r2SCAN+rVV10 run on Ga₃AlTe₁₀ [Cm, no. 8] finished: formation energy referenced to the Cmc21 phases of Ga₂Te₅ and Al₂Te₅ = 1.139 meV/atom
r2SCAN run on MoPO₅ [P4/n, no. 85], N substituting for O (1-fold site), doped with 5% nitrogen finished: lattice parameter a = 6.247 Å, c-axis length = 4.212 Å, average distance from the impurity site to its closest neighbour = 1.658 Å, ΔV/V (per-atom volumes) = 0.790 %
r2SCAN+rVV10 run on TaMn4Al3 [P4/mmm] finished: cell volume per atom = 14.3 Å³ per atom
r2SCAN run on Ir₄Zr₃ [R-3, no. 148] finished: lattice parameter a = 12.30 Å, c-axis length = 5.576 Å
vdW-DF2 run on Mo₅NbTa₄ [P4/mmm, no. 123], (110) facet, 9.0 Å thin film (remark: doubtful) finished: D(E) averaged from about 0.2 eV below to about 0.2 eV above E_F = 0.818 states/eV per atom
r2SCAN run on NiNbSi [Imma, no. 74], neutral Nb monovacancy, supercell of 36 atoms finished: average nearest-neighbor outward relaxation at the defect site = -0.016 Å, largest host-atom relaxation distance = 0.115 Å
PET-MAD-S 1.6 (machine-learned potential) run on GaZn₂Y₃ [P-3m1, no. 164] finished: elastic stiffness constant C44 = 29.96 GPa, isotropic Poisson ratio (VRH) = 0.270, longitudinal sound velocity v_l (polycrystalline) = 4.363 km/s, polycrystalline transverse sound velocity = 2.449 km/s, Θ_D (elastic) = 286.6 K
SevenNet-0 (machine-learned potential) run on GaAl₅Ti₈ [Immm, no. 71] finished: E_f = -0.36 eV per atom